O vacancy with added H and F near the interface of SiO2 on Si(001) (model 2), 0.8 Å into the Si from interface 1 | r²SCAN (remark: one site in one model; this method missed its lab check) | Si-H bond distance, charge state 0 1.495 Å | harmonic Si-H stretch frequency at charge 0 2154 cm-1 | Si-H stretching-mode wavenumber including anharmonicity, charge state 0 2089 cm-1 | harmonic Si–deuterium stretch wavenumber, q = 0 1550 cm-1 | anharmonic Si-D LVM wavenumber, q = 0 1516 cm-1